Within harmonic transition-state theory on optB88-vdW//rev-vdW-DF2, the reaction Ir(cod)(Cp)* → Ir(Cp)* + cod* on Ir(111) precovered with 7.4 O per nm² (1.61 nm² cell, cod: 1,5-cyclooctadiene) (remark: the same calculation in rev-vdW-DF2 missed its lab check on clean surfaces' barriers; DFT didn't follow the whole path; may be too fast, as any rise to the separated fragments isn't counted) is found to have a log10(kf/s⁻¹) at 200 °C of 0.4, a log10(kf/s⁻¹) at 300 °C of 2.8 and a log10(kf/s⁻¹) at 400 °C of 4.4. Within LAK on r2SCAN geometries, an H atom (of a hydroxyl; nearest O at 0.976 and 1.74 Å; its O has Zn at 1.94 Å (which has 4 O), Zn at 1.95 Å (3 O)) at interstitial H (charge -1; as a hydroxyl; nearest metals Zn at 2.5 Å, Zn at 2.6 Å, Ga at 2.6 Å, Zn at 2.7 Å and Zn at 3.0 Å) in amorphous mixed oxide of indium, gallium and zinc in the atomic proportions 5:1:6 (remark: such values missed their lab check, which had only other elements; a learned potential made the glass; it may ionize in a larger cell; metals trap two of the electrons, and in HSE06 such forms are almost never as stable as charge +1; includes a lasting rearrangement of the glass) is found to have a NQCC C_Q for ²H of 0.250 MHz and a quadrupolar asymmetry parameter ηQ of 0.03. An I interstitial defect in titanium monosilicide (space group Pnma) (preferred site, I from HI with H2 evolution) was studied in PBEsol on rescaled r2SCAN geometries (remark: not checked against measurements; the lowest interstitial has a host atom off its site, which may take a high barrier to reach; in the undisturbed crystal it would dissolve less, bind to vacancies much more strongly and perhaps move faster; the small cell strains the interstitial, raising its energy), where its energy of solution ΔE_sol (ZPE not included) equals 7.46 eV and its ΔE_sol (with r2SCAN ZPE correction) equals 7.48 eV. Na2Si2O5 with an amorphous structure (5 configurations, 108 atoms/cell) was studied in PBE0-D3(BJ) on r2SCAN+rVV10 geometries (remark: a learned potential made the glass), where its computed median Eg(Γ), incl. tail states equals 6.00 eV. The etch step (*O)SiF3 + HF(g) + NH3(g) → *OH + NH3(g) + SiF4(g) (HF breaking the last Si-O back bond, with NH3 as the proton's relay; once the site has reacted with 2 HF) on α-cristobalite SiO2(101) with 4.9 NH2 per nm² (periodic slab with a lateral area of 1.63 nm²) was studied in transition-state theory on HSE06-D3(BJ)//r2SCAN+rVV10 with a ωB97M-V cluster correction (remark: r2SCAN+rVV10 missed its lab check on barriers; the products lie above the transition state; the surface is metastable, as it has a lower form), where its base-10 log of the barrier-crossing rate constant (s⁻¹) at 25 °C, intermediate as initial state equals 1.7, its base-10 log of the barrier-crossing rate constant (s⁻¹) at 250 °C, intermediate as initial state equals 6.8 and its base-10 log of the barrier-crossing rate constant (s⁻¹) at 600 °C, intermediate as initial state equals 9.5. A Zn atom (bonded to 5 O; 3.32 Å from the defect) at interstitial H (charge -1; as a hydroxyl; nearest metals Zn at 2.5 Å, Zn at 2.6 Å, Zn at 3.0 Å, Ga at 3.0 Å and Zn at 3.2 Å) in amorphous gallium-zinc oxide (1:1 Ga:Zn) was studied in HSE06 on r2SCAN geometries (remark: such values missed their lab check; a learned potential made the glass; metals trap two of the electrons), where its nuclear quadrupole coupling constant C_Q of ⁶⁷Zn equals 11.9 MHz. A top In atom (originally bonded to 6 F) carrying 1 tfac (the surface has 1 F fewer; tfac = trifluoroacetylacetonate) on (01-12) surface of InF3 (lateral cell area of 1.17 nm²) was studied in r2SCAN+rVV10, where its In Bader charge equals 2.21 e, its total ligand charge from Bader analysis equals -0.65 e, its Δz of the In atom (positive outward) equals -0.01 Å, its shortest surface bond of the In atom equals 2.05 Å and its Nb(In–surface), remaining equals 5. a Si vacancy near the SiO2/4H-SiC(11-20) interface (4H-SiC side of interface 1, 0.7 Å deep, C_3O_1 site) was studied in DFT-HSE06 (remark: one site in one model; the defect moves or rebonds away from this site; includes a wider rearrangement of the stack; this method missed its lab check), where its thermodynamic transition level ε(+2/+1) relative to the 4H-SiC valence band maximum equals 1.43 eV, its +2/+1 transition level below the CBM of 4H-SiC equals 1.70 eV, its Fermi level above the amorphous SiO2 VBM at which charge states +2 and +1 have equal formation energy equals 3.84 eV and its separation between the amorphous SiO2 conduction-band edge and the +2/+1 trap level, EC − Et equals 3.63 eV. Al(CH3)2 on Al-terminated RuAl(100) with 13.0 F atoms per nm² preadsorbed (simulation cell of 1.07 nm² in the surface plane) was studied in RPBE//rev-vdW-DF2 (remark: the same calculation in rev-vdW-DF2 missed its lab check on clean surfaces; the surface itself rearranges), where its formation energy (reference species: Al(s), CH4(g), H2(g)) equals -0.40 eV. Within DFT-r2SCAN, In hopping between interstitial positions in cubic yttria (path: the lowest for long-range travel, charge +3) (remark: not checked against measurements) is found to have a diffusion energy barrier of 1.47 eV, a volume of migration, defined as +∂Em/∂p of 6.1 Å^3, a biaxial strain sensitivity of the activation energy for migration, (001) plane, tension positive, signed minimum over orientations of -242 meV/%, a highest slope of migration energy vs. tensile biaxial strain in the (001) plane among hop orientations of 61 meV/%, a lower limit over orientations of the slope of hopping barrier versus tensile strain, uniaxial loading along [110] of -189 meV/% and a maximum strain derivative of the migration barrier over orientations, uniaxial stress along [110] (tensile strain positive) of 73 meV/%. Be-Zr codoped zincblende AlN with 12.5% and 12.5% of the cations replaced, respectively (no applied stress, one SQS realization with cell contents Al36Be6Zr6N48) was studied in r2SCAN+rVV10 (remark: not checked against measurements), where its total energy relative to the wurtzite structure equals 45.4 meV per formula unit. Within rev-vdW-DF2, an ordered monolayer of the phosphonic acid C6H2F5O3P (R-PO(OH)2 → RPO3H* + ½ H2, R = pentafluorophenyl) on clean Mo(110) (2.86 molecules per square nanometre, with 1 in the computational cell) is found to have an average number of bonds between adsorbate and surface, Nb of 4 per molecule and an average length of the bonds between the molecule's oxygen and surface molybdenum of 2.30 Å. thermal ALD of Ru on Ru(10-11) from Ru(Me-amd)2(CO)2, then SiH4 (doses: 10 Pa for 2 s then 100 Pa for 10 s, with 5 s purges, Me-amd: N,N'-dimethylacetamidinate) was studied in a mean-field microkinetic model on rev-vdW-DF2 (worse than guessing on published processes) (remark: this model missed its lab check; the precursor already loosens a ligand as it lands; the model has no sink for the precursor's carbon, so any that stays limits growth; no growth of Ru, with solid Si favoured; that may be false, as this functional puts deposition too far uphill), where its net areal density of Ru atoms added per cycle at 100 °C equals 0.0089 atoms/nm², its net areal density of Ru atoms added per cycle at 200 °C equals 0.00 atoms/nm², its net areal density of Ru atoms added per cycle at 300 °C equals 0.00 atoms/nm² and its net areal density of Ru atoms added per cycle at 400 °C equals 0.00 atoms/nm². A C atom (in C9H17N2Zr; bonded to 3 H and N; one of 4 alike) of reacted ZrCp(NMe2)3 (split into C9H17N2Zr (on Si and Ti) and C2H6N (on Ti)) on bare (001) surface of C54-TiSi2 (θ = 0.64 nm⁻²) was studied in RPBE ΔSCF on r2SCAN+rVV10 geometries (remark: not checked against measurements; the thin slab distorts; the surface is metastable, as it has a lower form; other products may be lower), where its C 1s XPS chemical shift vs. C bonded to 3 H and N in gas-phase CpZr[N(CH3)2]3 (adsorbate-free surface work function added) equals -1.59 eV. An O atom (bonded to 1 In and 2 Ga; 3.38 Å from the defect) at interstitial H (charge -1; as H on metal; nearest metals Ga at 1.8 Å, In at 2.1 Å, In at 2.3 Å, In at 3.0 Å and Ga at 3.3 Å) in amorphous indium-gallium oxide (1:1 In:Ga) was studied in DFT-r2SCAN (remark: such values missed their lab check; a learned potential made the glass; usually not the lowest form at this charge), where its ¹⁷O quadrupole coupling constant (C_Q) equals 3.14 MHz and its quadrupolar asymmetry parameter ηQ equals 0.59. Within r2SCAN molecular dynamics, the recoil ejection of H from the surface of Si(110), with one H on each top Si atom, then modified (added H: 1.6 per nm²) (kick along the outward normal to the H atom, which has 1 H-Si bond to the surface and is outermost, 1.25 nm² cell at 0 K, one trajectory after a recoil of 3.901 eV) is found to have a change in potential energy ΔU at t = 2.07 fs of 1.03 eV, a change in potential energy ΔU at t = 4.69 fs of 2.41 eV, a change in potential energy ΔU at t = 8.47 fs of 3.15 eV and a change in potential energy ΔU at t = 13.69 fs of 3.46 eV.